Calculated properties

wurtzite ZnO (P63mc), interstitial Fe, charge +3, 5 unpaired electrons, no free-carrier scattering, 1e20 defects/cm³, averaged over directions; PBEsol (partly with r²SCAN force constants) + T-matrix and Boltzmann transport (remark: the same calculation in r2SCAN missed its lab check on dopants that give free carriers; the defect's scattering is probably a little low; leaves out scattering by the defect's spin or reorientation); phonon thermal conductivity at 300 K with mean free paths limited to 20 nm by boundary scattering: 6.82 W/(m·K); phonon thermal conductivity at 300 K with mean free paths limited to 100 nm by boundary scattering: 10.6 W/(m·K); phonon thermal conductivity at 300 K with mean free paths limited to 1000 nm by boundary scattering: 15.1 W/(m·K)
zincblende indium monoarsenide (F-43m, No. 216), zinc in an interstitial position, q = +2, defect density 1×10²⁰ cm⁻³, without phonon-carrier scattering; r²SCAN + T-matrix and Boltzmann transport (remark: this method missed its lab check on dopants that give free carriers; the defect's scattering is probably a little low; the host's gap nearly or wholly closes in this functional); phonon thermal conductivity at 300 K with mean free paths limited to 20 nm by boundary scattering: 2.59 W/(m·K); phonon thermal conductivity at 300 K with mean free paths limited to 100 nm by boundary scattering: 5.01 W/(m·K); phonon thermal conductivity at 300 K with mean free paths limited to 1000 nm by boundary scattering: 9.48 W/(m·K)
zincblende Ge$_{0.5}$Si$_{0.5}$, phosphorus in an interstitial position, ordered approximant, net defect charge -1 e, 1×10²⁶ defects/m³, e-ph scattering omitted; r²SCAN + T-matrix and Boltzmann transport (remark: this method missed its lab check on dopants that give free carriers; the real, disordered material conducts heat much less well); κ$_{lat}$ at 300 K with defect-induced IFC changes alone (defect mass set to zero): 30.7 W/(m·K)
zincblende boron monoarsenide, cobalt in an interstitial position, charge state +1, 2 unpaired electrons, free-carrier scattering neglected, defect concentration 1 × 10²⁰ cm⁻³; PBEsol (partly with r²SCAN force constants) + T-matrix and Boltzmann transport (remark: the same calculation in r2SCAN missed its lab check on dopants that give free carriers; leaves out scattering by the defect's spin or reorientation; from a small supercell, whose images affect the defect strongly); κ$_{lat}$ at 300 K with defect-induced IFC changes alone (defect mass set to zero): 178 W/(m·K)
zinc-blende BP (F-43m), interstitial As, charge +1, no free-carrier scattering; PBEsol (partly with r²SCAN force constants) + T-matrix and Boltzmann transport (remark: the same calculation in r2SCAN missed its lab check on dopants that give free carriers; from a small supercell, whose images affect the defect strongly); 300 K lattice thermal conductivity at a defect density of 1E17 cm-3: 488 W/(m·K); 300 K lattice thermal conductivity at a defect density of 1E18 cm-3: 439 W/(m·K); κ$_{L}$ at 300 K with 1 × 10¹⁹ defects/cm³: 292 W/(m·K); lattice thermal conductivity κ$_{L}$ (300 K, 1e20 defects/cm³): 123 W/(m·K)
alpha-aluminium oxide, selenium at the oxygen position, 1E20 defects/cm3 of charge +4, Se shifted off its lattice site (interstitial-like, adjacent vacancy), no phonon scattering by carriers, direction-averaged; PBEsol (partly with r²SCAN force constants) + T-matrix and Boltzmann transport (remark: the same calculation in r2SCAN missed its lab check on dopants that give free carriers; the defect's scattering is probably a little low); phonon thermal conductivity at 300 K with mean free paths limited to 20 nm by boundary scattering: 8.51 W/(m·K); phonon thermal conductivity at 300 K with mean free paths limited to 100 nm by boundary scattering: 12.1 W/(m·K); phonon thermal conductivity at 300 K with mean free paths limited to 1000 nm by boundary scattering: 17.4 W/(m·K)
alpha-Ga2O3 (R-3c), interstitial Ni, charge +2, 2 unpaired electrons, no free-carrier scattering, averaged over directions; HSE06 (partly with r²SCAN force constants) + T-matrix and Boltzmann transport (remark: the same calculation in r2SCAN missed its lab check on dopants that give free carriers; the defect's scattering is probably a little low; leaves out scattering by the defect's spin or reorientation); 300 K lattice thermal conductivity at a defect density of 1E17 cm-3: 14.7 W/(m·K); 300 K lattice thermal conductivity at a defect density of 1E18 cm-3: 14.7 W/(m·K); κ$_{L}$ at 300 K with 1 × 10¹⁹ defects/cm³: 14.3 W/(m·K); lattice thermal conductivity κ$_{L}$ (300 K, 1e20 defects/cm³): 12.0 W/(m·K); phonon thermal conductivity at 300 K and a defect density of 1 × 10²¹ cm⁻³: 6.83 W/(m·K)
4H-carborundum, tungsten at the carbon position, 4H phase, off-center W_C(h) in the +2 charge state, akin to a vacancy-interstitial complex, without electron-phonon scattering, orientationally averaged; r²SCAN + T-matrix and Boltzmann transport (remark: this method missed its lab check on dopants that give free carriers; the defect's scattering is probably a little low); 300 K lattice thermal conductivity at a defect density of 1E17 cm-3: 421 W/(m·K); 300 K lattice thermal conductivity at a defect density of 1E18 cm-3: 371 W/(m·K); κ$_{L}$ at 300 K with 1 × 10¹⁹ defects/cm³: 228 W/(m·K); lattice thermal conductivity κ$_{L}$ (300 K, 1e20 defects/cm³): 84.6 W/(m·K)
beta-trisilicon tetranitride, arsenic at the silicon position, 1E20 defects/cm3 of charge -3, As shifted off its lattice site (interstitial-like, adjacent vacancy), no phonon scattering by carriers, direction-averaged; r²SCAN + T-matrix and Boltzmann transport (remark: this method missed its lab check on dopants that give free carriers; this method makes the pure crystal's conductivity far too high); LTC at 300 K with the defect modelled solely by its mass difference ΔM: 120 W/(m·K)
BN (F-43m), interstitial Mg, neutral, 1e20 defects/cm³; HSE06 (partly with r²SCAN force constants) + T-matrix and Boltzmann transport (remark: the same calculation in r2SCAN missed its lab check; from a small supercell, whose images affect the defect strongly); phonon thermal conductivity at 300 K with mean free paths limited to 20 nm by boundary scattering: 48.1 W/(m·K); phonon thermal conductivity at 300 K with mean free paths limited to 100 nm by boundary scattering: 95.8 W/(m·K); phonon thermal conductivity at 300 K with mean free paths limited to 1000 nm by boundary scattering: 149 W/(m·K)
m-zirconium oxide, hydrogen at the oxygen position, 3-fold O site, q = -1, 1e20 cm⁻³ defects, no phonon-carrier scattering, a < b < c setting; r²SCAN + T-matrix and Boltzmann transport (remark: this method missed its lab check on dopants that give free carriers; the defect's scattering is probably a little low; the change in the bonds probably reaches beyond the atoms calculated; the host's anharmonic force constants fit less well than usual; sensitive to a small gap between the defect's levels); lattice thermal conductivity along the a axis at 300 K: 9.14 W/(m·K); lattice thermal conductivity along the b axis at 300 K: 10.3 W/(m·K); lattice thermal conductivity κ$_{L}$ along c* at 300 K: 8.14 W/(m·K)
zincblende gallium monoarsenide (F-43m, No. 216), silicon in an interstitial position, neutral charge state, defect density 1×10²⁰ cm⁻³; r²SCAN + T-matrix and Boltzmann transport (remark: this method missed its lab check; its structure depends on the supercell's size); phonon thermal conductivity at 300 K with mean free paths limited to 20 nm by boundary scattering: 4.94 W/(m·K); phonon thermal conductivity at 300 K with mean free paths limited to 100 nm by boundary scattering: 8.29 W/(m·K); phonon thermal conductivity at 300 K with mean free paths limited to 1000 nm by boundary scattering: 11.2 W/(m·K)
zincblende aluminium arsenide, nickel at the aluminum position, neutral defect with 3 unpaired electrons, concentration 1 × 10²⁰ cm⁻³; r²SCAN + T-matrix and Boltzmann transport (remark: this method missed its lab check; leaves out scattering by the defect's spin or reorientation); phonon thermal conductivity at 300 K with mean free paths limited to 20 nm by boundary scattering: 7.95 W/(m·K); phonon thermal conductivity at 300 K with mean free paths limited to 100 nm by boundary scattering: 18.9 W/(m·K); phonon thermal conductivity at 300 K with mean free paths limited to 1000 nm by boundary scattering: 38.9 W/(m·K)
diamond-cubic germanium, substitutional tellurium, neutral charge state, defect density 1×10²⁰ cm⁻³; r²SCAN + T-matrix and Boltzmann transport (remark: this method missed its lab check; sensitive to a small gap between the defect's levels); phonon thermal conductivity at 300 K with mean free paths limited to 20 nm by boundary scattering: 6.80 W/(m·K); phonon thermal conductivity at 300 K with mean free paths limited to 100 nm by boundary scattering: 12.7 W/(m·K); phonon thermal conductivity at 300 K with mean free paths limited to 1000 nm by boundary scattering: 20.9 W/(m·K)
rocksalt magnesium monoxide, hafnium at the magnesium position, q = +1, 1 unpaired spin, defect density 1e20 cm⁻³, without phonon-carrier scattering; HSE06 (partly with r²SCAN force constants) + T-matrix and Boltzmann transport (remark: the same calculation in r2SCAN missed its lab check on dopants that give free carriers; leaves out scattering by the defect's spin or reorientation); LTC at 300 K with the defect modelled solely by its mass difference ΔM: 42.5 W/(m·K)
w-indium mononitride, iron in an interstitial position, orientation-averaged, defect charge +2, spin moment 4 μ$_{B}$, concentration 1·10²⁰ cm⁻³, neglecting scattering by free electrons and holes; HSE06 (partly with r²SCAN force constants) + T-matrix and Boltzmann transport (remark: the same calculation in r2SCAN missed its lab check on dopants that give free carriers; the defect's scattering is probably a little low; leaves out scattering by the defect's spin or reorientation); κ$_{lat}$ at 300 K with defect-induced IFC changes alone (defect mass set to zero): 58.8 W/(m·K)